Computed values

TiO2:Ga (rutile, 2 Ga_Ti + 1 V_O in 8 f.u.), most stable ordering in the search, (110) layer under +2% equibiaxial strain, P1 phase, a ≤ b along the ideal rutile axes | PBEsol on r2SCAN+rVV10 geometries (remark: not checked against measurements; for one orientation of the dopants) | average Born effective charge of O along the a axis: -2.56 e | average O Born charge Z* parallel to b: -2.68 e | mean Born effective charge Z*cc of O: -3.12 e